{"compound": "rhombohedral silver(I) phosphate", "space_group": "R3c, rhombohedral", "method": "DFT-r2SCAN", "effective e33 along the optimum direction [C/m2]": 0.48, "maximum longitudinal piezoelectric strain coefficient [pC/N]": 23.4, "magnitude of the hydrostatic piezoelectric coefficient dh [pC/N]": 5.1, "maximum longitudinal piezoelectric voltage coefficient [mV m/N]": 165, "max. thickness-mode k² [%]": 1.8, "maximum TSM electromechanical coupling k² [%]": 10.7}
{"compound": "monoclinic Pr3Si2O7Cl3", "space_group": "P21, monoclinic", "method": "DFT-r2SCAN", "effective e33 along the optimum direction [C/m2]": 0.72, "maximum longitudinal piezoelectric strain coefficient [pC/N]": 5.5, "maximum shear piezoelectric response d_shear [pC/N]": 9.1, "magnitude of the hydrostatic piezoelectric coefficient dh [pC/N]": 4.1, "maximum longitudinal piezoelectric voltage coefficient [mV m/N]": 46.3, "max. thickness-mode k² [%]": 2.8}
{"compound": "Mn3TiO8", "space_group": "P63mc", "method": "r2SCAN+U and HSE06", "effective e33 along the optimum direction [C/m2]": 0.74, "maximum longitudinal piezoelectric strain coefficient [pC/N]": 3.1, "maximum shear piezoelectric response d_shear [pC/N]": 5.2, "magnitude of the hydrostatic piezoelectric coefficient dh [pC/N]": 4.3, "maximum longitudinal piezoelectric voltage coefficient [mV m/N]": 18.0, "max. thickness-mode k² [%]": 1.4}
{"compound": "orthorhombic Zn2SiO5", "space_group": "Imm2, orthorhombic", "method": "DFT-r2SCAN", "effective e33 along the optimum direction [C/m2]": 0.42, "maximum longitudinal piezoelectric strain coefficient [pC/N]": 5.2, "maximum shear piezoelectric response d_shear [pC/N]": 7.6, "magnitude of the hydrostatic piezoelectric coefficient dh [pC/N]": 0.6, "maximum longitudinal piezoelectric voltage coefficient [mV m/N]": 100, "max. thickness-mode k² [%]": 2.6}
{"compound": "Ca4GdO(BO3)3", "space_group": "Cm", "method": "r2SCAN and HSE06", "effective e33 along the optimum direction [C/m2]": 0.92, "maximum longitudinal piezoelectric strain coefficient [pC/N]": 7.9, "maximum shear piezoelectric response d_shear [pC/N]": 14.4, "magnitude of the hydrostatic piezoelectric coefficient dh [pC/N]": 2.9, "maximum longitudinal piezoelectric voltage coefficient [mV m/N]": 75.0, "max. thickness-mode k² [%]": 4.7}
{"compound": "monoclinic NiMnV4O12", "space_group": "C2, monoclinic", "method": "r2SCAN+U and HSE06", "effective e33 along the optimum direction [C/m2]": 0.12, "maximum longitudinal piezoelectric strain coefficient [pC/N]": 1.7, "maximum shear piezoelectric response d_shear [pC/N]": 3.2, "magnitude of the hydrostatic piezoelectric coefficient dh [pC/N]": 0.3, "maximum longitudinal piezoelectric voltage coefficient [mV m/N]": 20.2, "max. thickness-mode k² [%]": 0.2}
{"compound": "orthorhombic Ca2ZnZrS5", "space_group": "Cmc21, orthorhombic", "method": "DFT-r2SCAN", "effective e33 along the optimum direction [C/m2]": 0.48, "maximum longitudinal piezoelectric strain coefficient [pC/N]": 8.4, "maximum shear piezoelectric response d_shear [pC/N]": 5.7, "magnitude of the hydrostatic piezoelectric coefficient dh [pC/N]": 11.2, "maximum longitudinal piezoelectric voltage coefficient [mV m/N]": 45.6, "max. thickness-mode k² [%]": 2.7}
{"compound": "triclinic YZr4O9", "space_group": "P1, triclinic", "method": "r2SCAN and PBEsol+U", "effective e33 along the optimum direction [C/m2]": 1.62, "maximum longitudinal piezoelectric strain coefficient [pC/N]": 15.2, "maximum shear piezoelectric response d_shear [pC/N]": 20.0, "magnitude of the hydrostatic piezoelectric coefficient dh [pC/N]": 5.0, "maximum longitudinal piezoelectric voltage coefficient [mV m/N]": 68.5, "max. thickness-mode k² [%]": 5.5}
{"compound": "HgIn2Se4", "space_group": "I-4", "method": "r2SCAN+rVV10 and r2SCAN", "effective e33 along the optimum direction [C/m2]": 0.37, "maximum longitudinal piezoelectric strain coefficient [pC/N]": 8.0, "maximum shear piezoelectric response d_shear [pC/N]": 14.8, "magnitude of the hydrostatic piezoelectric coefficient dh [pC/N]": 0.0, "maximum longitudinal piezoelectric voltage coefficient [mV m/N]": 68.9, "max. thickness-mode k² [%]": 1.9}
{"compound": "Lu11Y5O24", "space_group": "C2", "method": "DFT-r2SCAN", "effective e33 along the optimum direction [C/m2]": 0.03, "maximum longitudinal piezoelectric strain coefficient [pC/N]": 0.1, "maximum shear piezoelectric response d_shear [pC/N]": 0.3, "magnitude of the hydrostatic piezoelectric coefficient dh [pC/N]": 0.1, "maximum longitudinal piezoelectric voltage coefficient [mV m/N]": 1.1, "max. thickness-mode k² [%]": 0.0}
{"compound": "monoclinic ordered Sn0.25Ge0.75Se", "space_group": "Pm, monoclinic", "method": "r2SCAN+rVV10 and r2SCAN", "effective e33 along the optimum direction [C/m2]": 0.39, "maximum longitudinal piezoelectric strain coefficient [pC/N]": 13.7, "maximum shear piezoelectric response d_shear [pC/N]": 16.2, "magnitude of the hydrostatic piezoelectric coefficient dh [pC/N]": 11.8, "maximum longitudinal piezoelectric voltage coefficient [mV m/N]": 71.7, "max. thickness-mode k² [%]": 2.0}
{"compound": "TeSe", "space_group": "P1", "method": "r2SCAN+rVV10 and r2SCAN", "effective e33 along the optimum direction [C/m2]": 1.56, "maximum longitudinal piezoelectric strain coefficient [pC/N]": 90.5, "maximum shear piezoelectric response d_shear [pC/N]": 160, "magnitude of the hydrostatic piezoelectric coefficient dh [pC/N]": 26.8, "maximum longitudinal piezoelectric voltage coefficient [mV m/N]": 249, "max. thickness-mode k² [%]": 28.9}
{"compound": "Cu2ZnSiSe3S", "space_group": "Cm", "method": "DFT-r2SCAN", "effective e33 along the optimum direction [C/m2]": 0.09, "maximum longitudinal piezoelectric strain coefficient [pC/N]": 0.8, "maximum shear piezoelectric response d_shear [pC/N]": 1.3, "magnitude of the hydrostatic piezoelectric coefficient dh [pC/N]": 0.8, "maximum longitudinal piezoelectric voltage coefficient [mV m/N]": 8.6, "max. thickness-mode k² [%]": 0.1}
{"compound": "CdBeTe2", "space_group": "I-42d", "method": "r2SCAN+rVV10 and r2SCAN", "effective e33 along the optimum direction [C/m2]": 0.03, "maximum longitudinal piezoelectric strain coefficient [pC/N]": 0.4, "maximum shear piezoelectric response d_shear [pC/N]": 1.4, "magnitude of the hydrostatic piezoelectric coefficient dh [pC/N]": 0.0, "maximum longitudinal piezoelectric voltage coefficient [mV m/N]": 4.6, "max. thickness-mode k² [%]": 0.0}
{"compound": "tetragonal ordered CdGe0.5Si0.5As2", "space_group": "I-4, tetragonal", "method": "r2SCAN+rVV10 and r2SCAN", "effective e33 along the optimum direction [C/m2]": 0.07, "maximum longitudinal piezoelectric strain coefficient [pC/N]": 0.8, "maximum shear piezoelectric response d_shear [pC/N]": 3.3, "magnitude of the hydrostatic piezoelectric coefficient dh [pC/N]": 0.0, "maximum longitudinal piezoelectric voltage coefficient [mV m/N]": 6.0, "max. thickness-mode k² [%]": 0.0}
{"compound": "SrB4S7", "space_group": "Pmn21", "method": "DFT-r2SCAN", "effective e33 along the optimum direction [C/m2]": 0.19, "maximum longitudinal piezoelectric strain coefficient [pC/N]": 1.2, "maximum shear piezoelectric response d_shear [pC/N]": 1.1, "magnitude of the hydrostatic piezoelectric coefficient dh [pC/N]": 0.7, "maximum longitudinal piezoelectric voltage coefficient [mV m/N]": 12.3, "max. thickness-mode k² [%]": 0.2}
{"compound": "rhombohedral Al3CrS6", "space_group": "R3, rhombohedral", "method": "r2SCAN and HSE06", "effective e33 along the optimum direction [C/m2]": 0.12, "maximum longitudinal piezoelectric strain coefficient [pC/N]": 1.2, "maximum shear piezoelectric response d_shear [pC/N]": 2.8, "magnitude of the hydrostatic piezoelectric coefficient dh [pC/N]": 0.3, "maximum longitudinal piezoelectric voltage coefficient [mV m/N]": 10.5, "max. thickness-mode k² [%]": 0.1}
{"compound": "tetragonal Y5AgS8", "space_group": "I-4, tetragonal", "method": "DFT-r2SCAN", "effective e33 along the optimum direction [C/m2]": 0.54, "maximum longitudinal piezoelectric strain coefficient [pC/N]": 20.3, "magnitude of the hydrostatic piezoelectric coefficient dh [pC/N]": 0.0, "maximum longitudinal piezoelectric voltage coefficient [mV m/N]": 88.4, "max. thickness-mode k² [%]": 1.3, "maximum TSM electromechanical coupling k² [%]": 5.2}
{"compound": "tetragonal ordered Cd0.5Zn0.5Se", "space_group": "I-42d, tetragonal", "method": "r2SCAN+rVV10 and r2SCAN", "effective e33 along the optimum direction [C/m2]": 0.18, "maximum longitudinal piezoelectric strain coefficient [pC/N]": 3.1, "maximum shear piezoelectric response d_shear [pC/N]": 5.4, "magnitude of the hydrostatic piezoelectric coefficient dh [pC/N]": 0.0, "maximum longitudinal piezoelectric voltage coefficient [mV m/N]": 35.3, "max. thickness-mode k² [%]": 0.4}
{"compound": "triclinic GaPSe3S", "space_group": "P1, triclinic", "method": "r2SCAN+rVV10 and r2SCAN", "effective e33 along the optimum direction [C/m2]": 0.10, "maximum longitudinal piezoelectric strain coefficient [pC/N]": 2.2, "maximum shear piezoelectric response d_shear [pC/N]": 7.2, "magnitude of the hydrostatic piezoelectric coefficient dh [pC/N]": 2.2, "maximum longitudinal piezoelectric voltage coefficient [mV m/N]": 28.7, "max. thickness-mode k² [%]": 0.2}
{"compound": "MgCdTeSe", "space_group": "R3m", "method": "r2SCAN+rVV10 and r2SCAN", "effective e33 along the optimum direction [C/m2]": 0.25, "maximum longitudinal piezoelectric strain coefficient [pC/N]": 5.5, "maximum shear piezoelectric response d_shear [pC/N]": 8.4, "magnitude of the hydrostatic piezoelectric coefficient dh [pC/N]": 0.7, "maximum longitudinal piezoelectric voltage coefficient [mV m/N]": 71.5, "max. thickness-mode k² [%]": 1.2}
{"compound": "Te2SeO7", "space_group": "Pmn21", "method": "r2SCAN+rVV10 and r2SCAN", "effective e33 along the optimum direction [C/m2]": 0.71, "maximum longitudinal piezoelectric strain coefficient [pC/N]": 10.3, "maximum shear piezoelectric response d_shear [pC/N]": 13.1, "magnitude of the hydrostatic piezoelectric coefficient dh [pC/N]": 18.7, "maximum longitudinal piezoelectric voltage coefficient [mV m/N]": 71.9, "max. thickness-mode k² [%]": 6.3}
{"compound": "orthorhombic ordered Cd0.5Zn0.5S", "space_group": "Pna21, orthorhombic", "method": "DFT-r2SCAN", "effective e33 along the optimum direction [C/m2]": 0.35, "maximum longitudinal piezoelectric strain coefficient [pC/N]": 5.2, "maximum shear piezoelectric response d_shear [pC/N]": 8.6, "magnitude of the hydrostatic piezoelectric coefficient dh [pC/N]": 0.6, "maximum longitudinal piezoelectric voltage coefficient [mV m/N]": 61.5, "max. thickness-mode k² [%]": 1.2}
{"compound": "defect chalcopyrite CdAl2Te4", "space_group": "I-4, tetragonal", "method": "r2SCAN+rVV10 and r2SCAN", "effective e33 along the optimum direction [C/m2]": 0.15, "maximum longitudinal piezoelectric strain coefficient [pC/N]": 2.9, "maximum shear piezoelectric response d_shear [pC/N]": 5.3, "magnitude of the hydrostatic piezoelectric coefficient dh [pC/N]": 0.0, "maximum longitudinal piezoelectric voltage coefficient [mV m/N]": 33.9, "max. thickness-mode k² [%]": 0.4}